Calculated properties

Calculations on an In atom (bonded to 6 O at 2.08 to 2.42 Å) in amorphous phase of In-Ga-Zn-O with 4:2:3 cation stoichiometry (defect-free, quenched sample 6) with r2SCAN with semicore states (remark: such values missed their lab check, which had only other elements; a learned potential made the glass) yield a ¹¹⁵In nuclear quadrupole coupling constant (C_Q) of -160 MHz.

With LAK on r2SCAN geometries, we obtain for an In atom (bonded to 5 O; 3.82 Å from the defect) at interstitial H (charge +1; as a hydroxyl; nearest metals In at 2.5 Å, In at 2.7 Å, In at 2.7 Å, Ga at 2.7 Å and Ga at 2.8 Å) in amorphous form of InGaZnO4 (remark: such values missed their lab check, which had only other elements; a learned potential made the glass) a ¹¹⁵In nuclear quadrupole coupling constant (C_Q) of 244 MHz.

With LAK on r2SCAN geometries, we obtain for an In atom (bonded to 5 O; 2.97 Å from the defect) at interstitial H (charge -1; as H on metal; nearest metals In at 1.9 Å, In at 1.9 Å, In at 3.0 Å, In at 3.1 Å and In at 3.4 Å) in non-crystalline In-Zn oxide of metal composition In:Zn = 2:1 (remark: such values missed their lab check, which had only other elements; a learned potential made the glass; the structure isn't a minimum in HSE06; usually not the lowest form at this charge; the sign means little, as η is near 1) a ¹¹⁵In nuclear quadrupole coupling constant (C_Q) of -141 MHz.

Calculations on an In atom (bonded to 5 O; 2.92 Å from the defect) at an O vacancy (charge 0; the missing O was bonded to 3 In and 1 Zn; nearest metals Zn at 1.6 Å, In at 1.9 Å, In at 2.5 Å, In at 2.9 Å and In at 3.1 Å) in amorphous phase of In-Ga-Zn-O with 3:1:2 cation stoichiometry with HSE06 on r2SCAN geometries (remark: such values missed their lab check, which had only other elements; a learned potential made the glass; it may ionize in a larger cell) yield a ¹¹⁵In nuclear quadrupole coupling constant (C_Q) of 294 MHz.

With HSE06 on r2SCAN geometries, we obtain for an In atom (bonded to 6 O at 2.18 to 2.30 Å) in amorphous phase of In-Ga-Zn-O with 10:1:1 cation stoichiometry (defect-free, quenched sample 4) (remark: such values missed their lab check, which had only other elements; a learned potential made the glass) a ¹¹⁵In nuclear quadrupole coupling constant (C_Q) of 200 MHz.

With LAK on r2SCAN geometries, we obtain for an In atom (bonded to 6 O; 3.70 Å from the defect) at interstitial H (charge -1; as H on metal; nearest metals Zn at 1.6 Å, In at 2.0 Å, Zn at 2.3 Å, Zn at 2.8 Å and In at 3.3 Å) in non-crystalline In-Zn oxide of metal composition In:Zn = 1:2 (remark: such values missed their lab check, which had only other elements; a learned potential made the glass; usually not the lowest form at this charge) a ¹¹⁵In nuclear quadrupole coupling constant (C_Q) of -220 MHz.

With HSE06 on r2SCAN geometries, we obtain for an In atom (with a share of the trapped electrons; neighbours O at 2.11, 2.22, 2.23 and 2.42 Å; nearest metal Zn at 2.56 Å; 2.94 Å from the defect) at an O vacancy holding one H (charge -1; as H on metal; the missing O was bonded to 2 In and 2 Zn; nearest metals Zn at 1.5 Å, Zn at 2.1 Å, In at 2.5 Å, In at 2.5 Å and In at 2.9 Å) in amorphous phase of In-Ga-Zn-O with 2:1:1 cation stoichiometry (remark: such values missed their lab check, which had only other elements; a learned potential made the glass; it may ionize in a larger cell; metals trap two of the electrons, and in HSE06 such forms are almost never as stable as charge +1; includes a lasting rearrangement of the glass) a ¹¹⁵In nuclear quadrupole coupling constant (C_Q) of 393 MHz and an asymmetry parameter η of the electric field gradient tensor of 0.57.

Calculations on an In atom (neighbours O at 2.06, 2.17, 2.20 and 2.44 Å; H at 1.75 Å; nearest metal Zn at 3.07 Å; 1.75 Å from the defect) at an O vacancy holding two H (charge 0; as two H on metals; the missing O was bonded to 1 In and 3 Zn; nearest metals Zn at 1.9 Å, Zn at 2.1 Å, In at 2.1 Å, Zn at 2.8 Å and Zn at 3.3 Å) in amorphous phase of In-Ga-Zn-O with 3:1:1 cation stoichiometry with HSE06 on r2SCAN geometries (remark: such values missed their lab check, which had only other elements; a learned potential made the glass) yield a ¹¹⁵In nuclear quadrupole coupling constant (C_Q) of -365 MHz and an asymmetry parameter η of the electric field gradient tensor of 0.30.

With r²SCAN, we obtain for an In atom (bonded to 6 O at 2.17 to 2.49 Å) in amorphous phase of In-Ga-Zn-O with 5:1:3 cation stoichiometry (defect-free, quenched sample 2) (remark: such values missed their lab check, which had only other elements; a learned potential made the glass) a ¹¹⁵In nuclear quadrupole coupling constant (C_Q) of 207 MHz and an asymmetry parameter η of the electric field gradient tensor of 0.57.

Calculations on an In atom (neighbours O at 2.09, 2.10, 2.12, 2.18 and 2.21 Å; nearest metal Zn at 3.20 Å; 3.52 Å from the defect) at an O vacancy (charge +2; the missing O was bonded to 1 In, 1 Ga and 2 Zn; nearest metals Zn at 2.4 Å, Zn at 2.4 Å, Ga at 2.6 Å, Zn at 3.3 Å and Ga at 3.4 Å) in amorphous In-Ga-Zn oxide (In:Ga:Zn = 1:1:2) with LAK on r2SCAN geometries (remark: such values missed their lab check, which had only other elements; a learned potential made the glass; includes a lasting rearrangement of the glass) yield a ¹¹⁵In nuclear quadrupole coupling constant (C_Q) of 174 MHz and an asymmetry parameter η of the electric field gradient tensor of 0.45.

Calculations on an In atom (bonded to 5 O; 3.62 Å from the defect) at an O vacancy holding two H (charge 0; as two H on metals; the missing O was bonded to 3 In and 1 Zn; nearest metals In at 2.1 Å, In at 2.1 Å, In at 2.1 Å, In at 3.3 Å and In at 3.8 Å) in amorphous In-Ga-Zn oxide (In:Ga:Zn = 4:1:1) with HSE06 on r2SCAN geometries (remark: such values missed their lab check, which had only other elements; a learned potential made the glass; includes a lasting rearrangement of the glass) yield a ¹¹⁵In nuclear quadrupole coupling constant (C_Q) of 189 MHz.

Calculations on an In atom (bonded to 6 O; 2.56 Å from the defect) at interstitial H (charge +1; as a hydroxyl; nearest metals Ga at 2.3 Å, In at 2.6 Å, In at 2.8 Å, In at 3.0 Å and In at 3.0 Å) in non-crystalline In-Ga oxide of metal composition In:Ga = 3:1 with HSE06 on r2SCAN geometries (remark: such values missed their lab check, which had only other elements; a learned potential made the glass) yield a ¹¹⁵In nuclear quadrupole coupling constant (C_Q) of -198 MHz.

Calculations on an In atom (bonded to 5 O at 2.09 to 2.16 Å) in amorphous form of In2O3 (defect-free, quenched sample 1) with LAK on r2SCAN geometries (remark: such values missed their lab check, which had only other elements; a learned potential made the glass) yield a ¹¹⁵In nuclear quadrupole coupling constant (C_Q) of 193 MHz.

With HSE06 on r2SCAN geometries, we obtain for an In atom (bonded to 6 O; 2.61 Å from the defect) at interstitial H (charge -1; as a hydroxyl; nearest metals In at 2.4 Å, In at 2.5 Å, In at 2.6 Å, Ga at 2.8 Å and In at 3.1 Å) in non-crystalline In-Ga oxide of metal composition In:Ga = 2:1 (remark: such values missed their lab check, which had only other elements; a learned potential made the glass; the structure isn't a minimum in HSE06; it may ionize in a larger cell; metals trap two of the electrons, and in HSE06 such forms are almost never as stable as charge +1) a ¹¹⁵In nuclear quadrupole coupling constant (C_Q) of 246 MHz.

With r2SCAN with semicore states, we obtain for an In atom (bonded to 5 O at 2.01 to 2.36 Å) in non-crystalline In-Zn oxide of metal composition In:Zn = 1:1 (defect-free, quenched sample 4) (remark: such values missed their lab check, which had only other elements; a learned potential made the glass) a ¹¹⁵In nuclear quadrupole coupling constant (C_Q) of -434 MHz.

With HSE06 on r2SCAN geometries, we obtain for an In atom (bonded to 4 O; 2.52 Å from the defect) at interstitial H (charge -1; as H on metal; nearest metals Ga at 1.6 Å, In at 2.5 Å, Zn at 3.3 Å, Zn at 3.3 Å and In at 3.3 Å) in amorphous phase of In-Ga-Zn-O with 2:2:1 cation stoichiometry (remark: such values missed their lab check, which had only other elements; a learned potential made the glass; usually not the lowest form at this charge; the sign means little, as η is near 1) a ¹¹⁵In nuclear quadrupole coupling constant (C_Q) of -249 MHz.

With r²SCAN, we obtain for an In atom (bonded to 6 O; 3.28 Å from the defect) at an O vacancy holding one H (charge +1; as H on metal; the missing O was bonded to 1 In and 3 Zn; nearest metals Zn at 1.9 Å, Zn at 1.9 Å, Zn at 2.5 Å, In at 2.7 Å and In at 3.3 Å) in non-crystalline In-Zn oxide of metal composition In:Zn = 1:3 (remark: such values missed their lab check, which had only other elements; a learned potential made the glass; the structure isn't a minimum in HSE06; the sign means little, as η is near 1) a ¹¹⁵In nuclear quadrupole coupling constant (C_Q) of 156 MHz and an asymmetry parameter η of the electric field gradient tensor of 0.90.